Formula; Symmetry; System; Functional; Remark; Result
4H-silicon carbide; -; complex formed by sulfur at the carbon position and sulfur at the carbon position, 4H polytype, charge +1, spin 1/2, on the hexagonal site of C and the quasi-cubic site of C, about Cs symmetry, nucleus: C with 4 Si at 1.84 to 1.89 Å, 1.84 Å from the atom with the most spin; HSE06; -; "principal ¹³C hyperfine value (smallest in size) 38.7 MHz; principal ¹³C hyperfine value (middle in size) 39.1 MHz; principal ¹³C hyperfine value (largest in size) 42.8 MHz; core-polarization part of the isotropic ¹³C hyperfine coupling 0.39 MHz"
carbon (C); Fd-3m; substitutional tungsten, charge 0, spin 1, about Td symmetry, nucleus: C with 4 C at 1.54 to 1.56 Å, 2.96 Å from the atom with the most spin, mean of 12 alike; PBEsol on HSE06 geometries; -; "isotropic ¹³C hyperfine coupling a 0.62 MHz; axial ¹³C hyperfine coupling b (A∥ = a + 2b) 0.62 MHz; net spin on the atom (in its Voronoi cell) 0.005 electrons"
gas-phase dissociative electron attachment e⁻ + Pt(CO)3(CNMe) → Pt(CO)2(CNMe)⁻ + CO; -; CNMe: methyl isocyanide; r2SCAN-D4//ωB97X-D3(BJ); not checked against measurements; thermochemical threshold energy at 0 K -0.30 eV
a-In–Ga–Zn–O with cation ratio In:Ga:Zn = 3:2:1; -; In atom (bonded to 5 O at 2.04 to 2.21 Å), defect-free, quenched sample 7; LAK on r2SCAN geometries; "such values missed their lab check, which had only other elements; a learned potential made the glass"; quadrupole coupling C_Q of ¹¹⁵In 128 MHz
Al3 Ga1 P4; P-43m; tantalum at the gallium position, an ordered alloy; r2SCAN with HSE06 band edges; -; "zero phonon line (hole capture at charge 0) 1.27 eV; relaxation energy (hole capture at charge 0) 0.16 eV; mean phonon energy (hole capture at charge 0) 46 meV; lower bound on the Huang Rhys factor (hole capture at charge 0) 3.4; classical barrier to nonradiative capture (hole capture at charge 0) 2.00 eV; emission width at 300 K (hole capture at charge 0) 0.24 eV"
reactant complex (RC) for the abstraction IrH(PF3)4(g) + CH3(g) → Ir(PF3)4(g) + CH4(g); -; doublet; PBE0-D3(BJ)//ωB97X-D3(BJ); "not checked against measurements; strong spin-orbit coupling is left out"; enthalpy at 298 K relative to the separated reactants -5.4 kJ/mol
θ-alumina; -; complex formed by magnesium at the aluminum position and nitrogen at the oxygen position, charge +1, spin 1/2, on the O site with 3 Al at a mean 1.83 Å and the Al site with 6 O at a mean 1.93 Å, about C1 symmetry, nucleus: Al with 3 O at 1.72 to 1.76 Å and 1 N at 1.91 Å, 1.91 Å from the atom with the most spin; HSE06; -; "quadrupole coupling eQVzz/h of ²⁷Al 9.08 MHz; field-gradient asymmetry η 0.64; net spin on the atom (in its Voronoi cell) 0.003 electrons; net s spin on the atom (in its PAW sphere) -0.003 electrons; net p spin on the atom (in its PAW sphere) -0.003 electrons; net d spin on the atom (in its PAW sphere) 0.003 electrons"
interstitial O near the Si(001)/HfO2 interface; -; 0.9 Å into the Si from interface 2, the lower (001) face of Si against HfO2, bonded to 2 Si at charge 0, bonded to 2 Si at charge -2; TASK; "one site in one model; one charge is only metastable; its rebonding leaves an atom further out short of a bond; the same calculation in HSE06 missed its lab check"; transition level above valence band of Si (0/-1) 3.51 eV
interstitial O near the interface of SiO2 on 4H-SiC(1-100); -; 5.5 Å into the 4H-SiC from interface 2, bonded to 1 C + 1 Si at charge 0, bonded to 4 Si at charge -2; TASK; "one site in one model; its depth differs with its charge; the same calculation in HSE06 missed its lab check"; effective correlation energy U (charge -1) -2.33 eV
AlCpI2 adsorbed on Al-terminated Ni2Al3(10-11); -; -; RPBE//rev-vdW-DF2; "the same calculation in rev-vdW-DF2 missed its lab check; an adsorbate's ring lies on the surface, and has nearly left its metal; some starts fell apart, so it may be short-lived"; "adsorption energy (negative if bound) -1.32 eV; formation energy (against Al(s), CH4(g), HI(g) and H2(g)) 3.30 eV"
α-cristobalite SiO2(101) with a single-silanol density of 4.9 nm⁻²; -; "band of the O-H stretch of OH bonded to Hf (the highest in wavenumber of 3 such; one mode per cell) at the reacting site before the step Hf-O-H* + ZnEt2 → Hf-O-ZnEt* + C2H6 (earlier: HfCl4 binds at O-H and loses Cl as HCl, then H2O replaces the grafted group's Cl with OH, releasing HCl (three times)), 1.6 nm² cell"; PBEsol; "not checked against measurements; rough, from few k-points"; infrared intensity (per cell, summed over both in-plane directions) 78 km/mol
anatase titanium dioxide; -; chromium at the titanium position, charge +2, spin 1, about Cs symmetry, nucleus: O with 1 Cr at 1.87 Å and 2 Ti at 2.00 to 2.01 Å, 1.87 Å from the atom with the most spin, mean of 2 alike; HSE06; "a lower, rearranged state exists; the ground state is unsure"; net p spin on the atom (in its PAW sphere) 0.057 electrons
α-In2Se3-type In2SeTe2 QL, atomic order Te-In-Se-In-Te (bottom first); -; in a form with sixfold metals and the middle anion off-centre, on its own relaxed lattice; r2SCAN+rVV10; not checked against measurements; energy relative to the polar form 95.60 meV per 5-atom cell
NbAl3; I4/mmm; dissolved K, rich limits set by the pure elements or spontaneous vacancies, ignoring other compounds; optB86b-vdW on r2SCAN geometries; "the same calculation in r2SCAN missed its lab check; this route is in doubt"; "equilibrium activation energy of diffusion by Al vacancies, from its most stable site (Nb-rich) 3.06 eV; equilibrium activation energy of diffusion by Al vacancies, from its most stable site (Al-rich) 5.32 eV"
magnesium aluminate spinel; Fd-3m; yttrium at the aluminum position, in the growth that favours it most, with chemical potentials relative to the elements of -1.54 eV for Y and -0.12 eV for Al; r2SCAN with HSE06 band edges + a polaron self-interaction correction; "not converged with the cell's size; not checked against measurements"; formation energy with Fermi level at valence band top (charge +1) 1.42 eV
B diffusion into the Al-terminated NiAl(100) surface; -; 1.5 B atoms/nm², from its most stable site on the surface to that up to 2.15 Å deep; rev-vdW-DF2; "not checked against measurements; the saddle leads to a state with a displaced host atom"; "overall barrier (without zero-point energy) 2.16 eV; zero-point correction to the barrier -0.03 eV; rate prefactor (300 °C) 8.1e+12 s⁻¹"
cubic Y2O3; Ia-3; Si on Y's site next to a vacancy of O, charge +3, on the Y site with 6 O at 2.25 to 2.33 Å; r2SCAN; -; "Bader charge of O (one atom 1.5 Å from the defect's centre) -1.60 e; Bader charge of O (one atom 1.7 Å from the defect's centre) -1.60 e; Bader charge of O (one atom 1.9 Å from the defect's centre) -1.58 e; Bader charge of Y (one atom 2.8 Å from the defect's centre) 2.17 e; Bader charge of O (one atom 2.9 Å from the defect's centre) -1.59 e; Bader charge of Y (mean over 2 atoms 2.9 Å from the defect's centre) 2.16 e"
diamond cubic silicon; Fd-3m; complex formed by substitutional sulfur and substitutional tin, charge +1, spin 1/2, about C3v symmetry, nucleus: S with 3 Si at 2.41 to 2.42 Å and 1 Sn at 2.65 Å, part of the defect, 2.41 Å from the atom with the most spin; PBEsol on HSE06 geometries; "probably depends on the cell's size; the isotropic part lacks core polarization"; "isotropic ³³S hyperfine coupling a 241 MHz; axial ³³S hyperfine coupling b (A∥ = a + 2b) 0.48 MHz"
aqueous-phase TS1 for cleavage of the Si-O bond of the SiO2 cluster model SiF3-OSiH3 by H2O2, with the O-O bond of H2O2 conserved; -; "3 further explicit waters, etchant at 1 mol/L, associative path; at this point: Si-O forms"; ωB97M-V/SMD//B3LYP-D4; -; "Si-O Wiberg bond order (bond to the leaving group) 0.77; intrinsic atomic orbital charge on the central Si 2.07 e; intrinsic atomic orbital charge on the leaving O -1.02 e; Si-O Wiberg bond order (forming bond) 0.23"
porous OSG (SiCOH) network of composition Si27C18O45H54 with three Si atoms for every two methyl groups; -; reaction Si-O + H2S → Si-SH + H-O of one molecule with one Si-O bond, at one 1.63 Å bond picked as typical, with the attacked Si bonded to 3 O and 1 C, and the leaving O to 2 Si at an angle of 143° to the bond; rev-vdW-DF2 on r2SCAN+rVV10 geometries; "the same calculation in r2SCAN+rVV10 missed its lab check on reaction energies; the glass is a bond-switching model"; reaction energy (from the free gas and the empty glass, negative if favourable) 0.71 eV
Al1 N1 Ti2; P6_3/mmc; niobium diffusion via vacancies, on Al's site, paired with a vacancy of Al; r2SCAN; this method missed its lab check; activation energy of diffusion at a fixed vacancy concentration 0.93 eV
a Ga vacancy near the interface of pseudomorphic Al0.25Ga0.75N on GaN(0001); -; 6.1 Å into the Al0.25Ga0.75N from interface 2, the N face, (000-1), of GaN against Al0.25Ga0.75N, at a site bonded to 4 N; r2SCAN; "one site in one model; the defect moves or rebonds away from this site; includes a wider rearrangement of the stack; not converged with the cell's size; the same calculation in HSE06 missed its lab check"; effective correlation energy U (charge +3) 0.89 eV
V_O with added H near the a-SiO2/a-InGaZnO4 interface; -; 3.1 Å into the amorphous InGaZnO4 from interface 2; TASK; "one site in one model; shallow levels aren't counted; the passivant doesn't stay bonded at the defect; its depth differs with its charge"; "stable charge with the Fermi level at the VBM of amorphous InGaZnO4 3 e; stable charge with the Fermi level at the CBM of amorphous InGaZnO4 1 e"
conversion of adsorbed N2O to adsorbed NO plus adsorbed nitrogen on Ru(0001) covered beforehand by 0.6 p-cymene per nm²; -; 1.59 nm² cell, cymene: p-cymene; harmonic transition-state theory on RPBE//rev-vdW-DF2; -; "log10 of the forward rate constant in s⁻¹ (200 °C) 12.3; log10 of the forward rate constant in s⁻¹ (300 °C) 12.4; log10 of the forward rate constant in s⁻¹ (400 °C) 12.5; log10 of the backward rate constant in s⁻¹ (300 °C, per site at unit coverages) -7.7"
Be-substituted wurtzite ZnO (8.33% cation-site substitution); -; (0001) film at -2% biaxial strain, one quasi-random Zn44Be4O48 cell, lowest unconstrained path found for polarization reversal in 48 formula units; r2SCAN; not checked against measurements; switching barrier 64.2 meV per formula unit
hydroxylated wurtzite ZnO(0001) (5.6 bridging OH/nm²); -; "C atom (in C5H15N2Sn; bonded to 3 H and Sn) of the adsorbed product of the step O-H* + SnMe(NMe2)3 → O-SnMe(NMe2)2* + HNMe2, coverage 0.92 per nm²"; r2SCAN ΔSCF on r2SCAN+rVV10 geometries; "its lab check passed, but had no case like this; the slab has an unscreened polarization field; the slab's own field lowers the top's lines by roughly 0.2 eV against the substrate's; the product may have lower forms"; core-level C 1s binding energy (from the vacuum level of the adsorbate-free surface, calibrated to one measured line) 286.90 eV
β-Si3N4(0001) termination carrying 6.0 NH2 + 6.0 NH per nm²; -; "N atom (in C2CoNO3; bonded to O and Co) of the adsorbed product of the step Co(CO)3(NO) → Co(CO)2(NO)* + CO, coverage 0.67 per nm²"; PBEsol ΔSCF on r2SCAN+rVV10 geometries; "its lab check passed, but had no case like this; the product may have lower forms; less sure, as electrons probably drifted into a level that the hole pulls down"; "core-level N 1s binding energy (from the vacuum level of the adsorbate-free surface, calibrated to one measured line) 405.31 eV; core-level N 1s binding-energy shift (relative to the substrate's own line) 4.76 eV"
ordinary Si–Si bond with additional F in the vicinity of the interface of SiO2 with (001) silicon (model 2); -; 1.9 Å into the Si from interface 1; HISS; "one site in one model; not checked against measurements"; "binding energy (positive if bound) relative to a free F atom (charge +1 before and after) 6.34 eV; binding energy (positive if bound) relative to a free F atom (charge 0 before and after) 3.75 eV; binding energy (positive if bound) relative to a free F atom (Fermi level at the VBM of Si) 5.02 eV; binding energy (positive if bound) relative to a free F atom (Fermi level at mid-gap of Si) 4.31 eV"
wurtzite GaN; P63mc; Ca on Ga's site next to Si on Ga's site, charge +1, spin 1/2, about C1 symmetry, nucleus: Ga with 4 N at 1.92 to 1.96 Å, 1.96 Å from the atom with the most spin; DD-PBE0 on HSE06 geometries; the isotropic part lacks core polarization; "isotropic ⁶⁹Ga hyperfine coupling a -93.9 MHz; axial ⁶⁹Ga hyperfine coupling b (A∥ = a + 2b) 1.87 MHz"
rutile germanium dioxide; P4_2/mnm; complex formed by aluminum at the germanium position and antimony at the germanium position, charge 0; r2SCAN; such values missed their lab check; "initial-state Ge 2p binding-energy shift from the perfect crystal (one atom 4.2 Å from the defect's centre) -0.24 eV; initial-state Ge 2p binding-energy shift from the perfect crystal (one atom 4.4 Å from the defect's centre) 0.18 eV"
Si(OH)3–CH3 + HF2⁻(aq) (Si–C cleavage, low-k SiCOH cluster model); -; 4 further explicit waters, etchant at 1 mol/L, associative path; r2SCAN-D4/SMD//B3LYP-D4; this method missed its lab check; "Gibbs energy of the reactant complex relative to the separated reactants (25 °C) 2.7 kJ/mol; Gibbs energy of the first transition state relative to the separated reactants (Si-F forms, 25 °C) 61.3 kJ/mol; Gibbs energy of the intermediate relative to the separated reactants (adduct, 25 °C) 44.0 kJ/mol; Gibbs energy of the second transition state relative to the separated reactants (Si-C breaks and H transfer, 25 °C) 138.7 kJ/mol; Gibbs energy of the product complex relative to the separated reactants (25 °C) -104.8 kJ/mol"
gaseous InI3; -; -; ωB97X-D3(BJ); -; dipole moment 0.01 D